Simulation summary

With PBEsol on HSE06 geometries, we obtain for an O vacancy with added F (charge +1; 1.0 Å into the amorphous InGaZn4O7 from the interface; nearest its centre are F at 0.0 Å, In at 2.1 Å and In at 2.1 Å) in a stack of amorphous Al2O3 on amorphous InGaZn4O7 (remark: atoms' shifts narrowly missed their lab check; one small model of the interface; includes a wider rearrangement of the stack) a defect-induced initial-state Zn 2p CLS of a single atom at 2.7 Å from the centre of the defect of 0.17 eV, a defect-induced initial-state Zn 2p CLS of a single atom at 2.8 Å from the centre of the defect of 0.73 eV, a defect-induced initial-state Al 2p CLS of a single atom at 2.8 Å from the centre of the defect of 0.05 eV, a defect-induced initial-state O 1s CLS of a single atom at 3.1 Å from the centre of the defect of 0.47 eV, an initial-state O 1s BE shift due to the defect for the atom with the lower of 2 distinct values 3.4 Å from its center of 0.21 eV and an initial-state contribution to the defect-induced O 1s binding-energy shift ΔE_B of an individual atom 3.4 Å from the defect center (algebraically higher of 2 distinct shifts at that distance) of 0.62 eV.